Calculated properties

Crystal  Symmetry  System  Functional  Remark  Electron work function [eV]  experiment
Fe4Co  Fmmm, orthorhombic  (010) facet, 4.0 Å film  r²SCAN  -  4.8  -
Zr8CN2  C2/m, monoclinic  (010) facet, 11.5 Å film  r²SCAN  -  3.0  -
V2Pt3Zn  P4/mmm, tetragonal  (110) facet, 3.8 Å film  BEEF-vdW  -  5.0  -
hexagonal close-packed tin  -  (11-20) facet, 8.4 Å film  HSE  -  4.0  Sn (I41/amd): work function = 4.37 eV
PdAuCuSn2  -  film with its surfaces parallel to the (11-20) planes, about 9 Å thick (on the ordered crystal's own axes), with In for the outermost Sn  HSEsol  -  4.6  -
HfTi2C2N  I4mm, tetragonal  (110) facet, 8.8 Å film  optB88-vdW  -  4.0  -
MnCo2  Cmcm, orthorhombic  (010) facet, 19.0 Å film  r²SCAN  doubtful  4.5  -
MgNiIn  Pnma, orthorhombic  (100) facet, 12.8 Å film  HSE12s+SOC  -  4.0  -
Hf4IrAu  P4/mmm, tetragonal  (110) facet, 4.6 Å film  r2SCAN+D3(BJ)  -  4.0  -
Nb3Se2  -  sheet  r²SCAN  -  4.1  -
V5Mo2  C2/m, monoclinic  (100) facet, 13.4 Å film  r²SCAN  -  3.8  -
Mn4RhCo3  I4/mmm, tetragonal  (100) facet, 10.1 Å film  AM05  -  4.5  -
CaNiIn4  Cmcm, orthorhombic  (110) facet, 8.5 Å film  DFT-LDA  -  3.8  -
Hf5Ru6Sn  Immm, orthorhombic  (001) facet, 13.6 Å film  N12  -  4.1  -
PuSb  Fm-3m  (001) surface, 12.3 Å film  BLYP  -  3.9  -
WSi  -  film with its surfaces parallel to the (101) planes, about 11 Å thick, with Ge for the outermost Si  MS0  -  4.6  -